Simulation summary

formula & case & method & remark & nuclear quadrupole coupling constant C_Q of ¹⁷O [MHz] & electric field gradient asymmetry parameter \\
\hline
amorphous Ga-Zn-O with Ga:Zn = 5:1 & O atom (bonded to 2 Ga and 2 Zn; 3.20 Å from the defect) at interstitial H (charge +1; as a hydroxyl; nearest metals Ga at 2.3 Å, Zn at 2.4 Å, Zn at 2.8 Å, Ga at 3.0 Å and Ga at 3.3 Å) & r2SCAN & such values missed their lab check; a learned potential made the glass & -2.90 & 0.60 \\